DFT results

crystal & space group & system & theory & remark & result \\
\hline
clean Cu2O(111) & - & top Cu atom (originally bonded to 1 O) carrying 1 CF3COO (the surface has 1 H on its O atoms), surface unit cell of 1.24 nm² & r²SCAN+rVV10 & - & Bader charge of the Cu atom 0.60 e; summed ligand Bader charge -0.73 e; outward relaxation of the Cu atom 0.43 Å; length of the shortest bond between Cu and a surface atom 1.85 Å; Nb(Cu–surface), remaining 1 \\
Zn4SeS3 & P-43m & Cu on Zn's site, an ordered alloy & r2SCAN & this charge state isn't settled & QTAIM charge of the Cu atom with the defect in the +1 charge state 0.72 e \\